Compound & Symmetry & Case & Theory & Remark & Result \\
\hline
WSi$_2$ & I4/mmm, #139 & off-center H on the W site & r2SCAN & - & ΔV$_{rel}$, 225-site supercell 0.1 Å³; d$_{min}$(defect–Si) 1.53 angstrom; Δr(H), displacement of the defect atom from the site centre 1.24 angstrom; QTAIM charge of the H defect atom -0.68 e \\
Ta & Im-3m, #229 & substitutional Pd atom & PBEsol & this method missed its lab check & trace of the relaxation volume tensor -3.7 Å³; strain derivative of the formation energy under tensile biaxial strain in the (110) plane 45 meV/%; strain derivative of the defect formation energy under uniaxial tension along [100] 12 meV/% \\
Al & - & substitutional Fe atom & PBEsol & this method missed its lab check & trace of the relaxation volume tensor -13.3 Å³; strain derivative of the formation energy under tensile biaxial strain in the (111) plane 76 meV/%; strain derivative of the defect formation energy under uniaxial tension along [100] 20 meV/% \\
ordered Hf$_{0.5}$Zr$_{0.5}$O$_2$ & Pc, #7 & zirconium–oxygen divacancy, chemically ordered alloy, most stable configuration at every charge state & HSEsol & not checked against measurements & relaxation volume for q = -4, E$_F$ at the VBM 8.7 Å³; relaxation volume in charge state -4 with the Fermi level at the conduction band minimum -0.3 Å³; strain derivative of the defect formation energy, dE_f/dε, for biaxial tension in the (001) plane, q = -4, E$_F$ at the VBM -103 meV/%; strain derivative of the defect formation energy under uniaxial tension along [100], charge state -4, Fermi level at the VBM 53 meV/% \\
monoclinic ZrO$_2$ & - & Ni on the Zr site, lowest formation energy configuration for each q & HSE06 & not checked against measurements & relaxation volume for q = -2, E$_F$ at the VBM 0.5 Å³; relaxation volume in charge state -2 with the Fermi level at the conduction band minimum 1.6 Å³ \\
diamond cubic Si & Fd-3m & vacancy of Si next to interstitial F, in its lowest form at each charge & HSE06 & - & relaxation volume for q = +1, E$_F$ at the VBM -0.5 Å³; relaxation volume in charge state +1 with the Fermi level at the conduction band minimum -3.4 Å³; (dE_f/dε_∥)_min over orientations, (001) biaxial strain, tension positive, q = +1, E$_F$ = E$_{VBM}$ -34 meV/%; upper bound over defect orientations of the formation energy change per unit tensile biaxial strain in the (001) plane, charge +1, Fermi level at VBM 80 meV/%; rate of change of the formation energy with uniaxial-stress tensile strain along [110], q = +1, Fermi energy at the valence band edge, lowest value over orientations -52 meV/%; maximum strain derivative of the defect formation energy over orientations, uniaxial tension along [110], charge state +1, Fermi level at the VBM 89 meV/% \\
bixbyite In2O3 & Ia-3 & Sb on In's site, in its lowest form at each charge & HSE06 & not checked against measurements & relaxation volume for q = +2, E$_F$ at the VBM -1.2 Å³; relaxation volume in charge state +2 with the Fermi level at the conduction band minimum 10.7 Å³; strain derivative of the defect formation energy, dE_f/dε, for biaxial tension in the (001) plane, q = +2, E$_F$ at the VBM 13 meV/%; rate of change of the formation energy with uniaxial-stress tensile strain along [110], q = +2, Fermi energy at the valence band edge, lowest value over orientations -18 meV/%; maximum strain derivative of the defect formation energy over orientations, uniaxial tension along [110], charge state +2, Fermi level at the VBM 26 meV/% \\
InGaZnO$_4$ & P2/m, #10 & Ga vacancy, chemically ordered cations, lowest-energy relaxed structure in each charge state & DD-r²SCAN & a doubtful state; not checked against measurements & Ω$_{rel}$ at q = 0 4.9 Å³ \\
B2 NiAl & - & Ru on the Al site & PBEsol & not checked against measurements & trace of the relaxation volume tensor 1.3 Å³; strain derivative of the formation energy under tensile biaxial strain in the (001) plane -10 meV/%; strain derivative of the defect formation energy under uniaxial tension along [100] -3 meV/% \\
ScAl & Pm-3m, #221 & Sc vacancy & r2SCAN & - & ΔV$_{rel}$, 216-site supercell -10.6 Å³; separation between the vacancy center and the closest aluminum atom 2.52 angstrom \\
Ag & Fm-3m, #225 & Te_Ag at the (111) intrinsic stacking fault & r²SCAN (VASP) & - & ΔV$_{rel}$ at a site remote from the fault plane 12.2 Å³ \\
3C-SiC & F-43m & B on C's site next to B on Si's site, in its lowest form at each charge & r2SCAN & not checked against measurements & relaxation volume for q = +1, E$_F$ at the VBM -0.4 Å³; relaxation volume in charge state +1 with the Fermi level at the conduction band minimum -0.9 Å³; (dE_f/dε_∥)_min over orientations, (001) biaxial strain, tension positive, q = +1, E$_F$ = E$_{VBM}$ -19 meV/%; upper bound over defect orientations of the formation energy change per unit tensile biaxial strain in the (001) plane, charge +1, Fermi level at VBM 22 meV/%; rate of change of the formation energy with uniaxial-stress tensile strain along [110], q = +1, Fermi energy at the valence band edge, lowest value over orientations -32 meV/%; maximum strain derivative of the defect formation energy over orientations, uniaxial tension along [110], charge state +1, Fermi level at the VBM 29 meV/% \\
MnP-type NiSi & Pnma, #62 & Zn on the Ni site & RPBE & not checked against measurements & trace of the relaxation volume tensor 6.1 Å³; strain derivative of the formation energy under tensile biaxial strain in the (001) plane -104 meV/%; strain derivative of the defect formation energy under uniaxial tension along [100] -4 meV/% \\
ZnO & - & Co on the Zn site, lowest formation energy configuration for each q & r2SCAN & not checked against measurements & relaxation volume for q = +1, E$_F$ at the VBM 1.2 Å³; relaxation volume in charge state +1 with the Fermi level at the conduction band minimum 2.9 Å³; strain derivative of the defect formation energy, dE_f/dε, for biaxial tension in the (001) plane, q = +1, E$_F$ at the VBM -25 meV/%; rate of change of the formation energy with uniaxial-stress tensile strain along [100], q = +1, Fermi energy at the valence band edge, lowest value over orientations -10 meV/%; maximum strain derivative of the defect formation energy over orientations, uniaxial tension along [100], charge state +1, Fermi level at the VBM 0 meV/% \\
Ge & - & Na interstitial defect, ground-state configuration along the migration path & r2SCAN & this method missed its lab check & relaxation volume for q = +1, E$_F$ at the VBM 17.9 Å³; relaxation volume in charge state +1 with the Fermi level at the conduction band minimum 25.4 Å³ \\
α-quartz SiO$_2$ & - & O interstitial adjacent to an O interstitial, lowest formation energy configuration for each q & HSE06 & not checked against measurements & relaxation volume for q = -2, E$_F$ at the VBM 35.7 Å³; relaxation volume in charge state -2 with the Fermi level at the conduction band minimum 2.0 Å³; strain derivative of the defect formation energy, dE_f/dε, for biaxial tension in the (001) plane, q = -2, E$_F$ at the VBM -147 meV/%; rate of change of the formation energy with uniaxial-stress tensile strain along [100], q = -2, Fermi energy at the valence band edge, lowest value over orientations -104 meV/%; maximum strain derivative of the defect formation energy over orientations, uniaxial tension along [100], charge state -2, Fermi level at the VBM -40 meV/% \\